Simulation summary

* bimolecular gas-phase abstraction step CH3 + TaI5 → CH3I + TaI4: PBE0-D3(BJ)//ωB97X-D3(BJ) (remark: the same calculation in ωB97M-V missed its lab check on activation energies; strong spin-orbit coupling is left out) enthalpy of activation at 298 K (doublet pathway, from separated reactants) -3.9 kJ mol⁻¹
* gas-phase reaction Ti(nBu)Cl3 → TiHCl3 + C4H8, C4H8: 1-butene: PBE0-D3(BJ) (remark: not checked against measurements; the saddle lies below the separated products) enthalpy of activation, ΔH‡, at T = 298 K for one step 128.2 kJ mol⁻¹, activation entropy ΔS‡ at T = 298 K and p = 1 bar for a single step -14 J/(mol K)
* gas-phase reaction SiH3CH3 → CH4 + SiH2: RPBE//PBE0-D3(BJ) (remark: the same calculation in ωB97M-V missed its lab check on main-group barriers) ΔH‡ at 298 K for one step 265.2 kJ mol⁻¹
* gas-phase reaction AlHCl2 → AlCl + HCl: r2SCAN-D4//PBE0-D3(BJ) (remark: the same calculation in ωB97M-V missed its lab check on main-group barriers) ΔH‡ at 298 K for one step 272.3 kJ mol⁻¹
* the gas-phase oxidative addition MoCp2 + CH3OH → MoH(CH3O)Cp2: ωB97M-V//ωB97X-D3(BJ) (remark: this method missed its lab check on activation energies) enthalpy of activation at 298 K (singlet pathway, from separated reactants) 55.0 kJ mol⁻¹
* the gas-phase reaction Te(NHMe)2 → TeH(NHMe) + HN=CH2: CCSD(T)//PBE0-D3(BJ) (remark: not checked against measurements) enthalpy of activation, ΔH‡, at T = 298 K for one step 193.4 kJ mol⁻¹
* the gas-phase reaction Zr(OMe)3(OtBu) → Zr(OH)(OMe)3 + Me2C=CH2: ωB97M-V//PBE0-D3(BJ) (remark: not checked against measurements) enthalpy of activation, ΔH‡, at T = 298 K for one step 254.3 kJ mol⁻¹, one-step free-energy barrier, ΔG‡, at T = 298 K and p = 1 bar 253 kJ mol⁻¹, one-step free-energy barrier, ΔG‡, at T = 500 K and p = 1 bar 252 kJ mol⁻¹, one-step free-energy barrier, ΔG‡, at T = 700 K and p = 1 bar 251 kJ mol⁻¹
* gas-phase reaction Hf(OMe)4 + HF → HfF(OMe)3 + MeOH: PBE0-D3(BJ) (remark: not checked against measurements; the reactants first form a complex; the barrier from the reactants' complex may be much higher) ΔH^‡ at 298 K for one step, referenced to isolated reactants -42.7 kJ mol⁻¹, entropy of the transition state relative to the separated reactants at 298 K and 1 bar, single step -132 J/(mol K)
* the gas-phase reaction ZnCl(OMe) → ZnHCl + HCHO: ωB97M(2)//PBE0-D3(BJ) (remark: not checked against measurements) enthalpy of activation, ΔH‡, at T = 298 K for one step 159.1 kJ mol⁻¹
* the gas-phase reaction GaMe2(iBu) → GaHMe2 + Me2C=CH2: PBE0-D3(BJ) (remark: the same calculation in ωB97M-V missed its lab check) enthalpy of activation, ΔH‡, at T = 298 K for one step 120.3 kJ mol⁻¹, activation entropy ΔS‡ at T = 298 K and p = 1 bar for a single step -30 J/(mol K)
* gas-phase reaction BH2F → BF + H2: r2SCAN+rVV10//PBE0-D3(BJ) (remark: the same calculation in ωB97M-V missed its lab check on main-group barriers) ΔH‡ at 298 K for one step 379.0 kJ mol⁻¹
* bimolecular gas-phase abstraction step CH3 + AlH(CH3)2 → CH4 + Al(CH3)2: CCSD(T)//ωB97X-D3(BJ) (remark: the same calculation in ωB97M-V missed its lab check on activation energies) enthalpy of activation at 298 K (doublet pathway, from separated reactants) 13.8 kJ mol⁻¹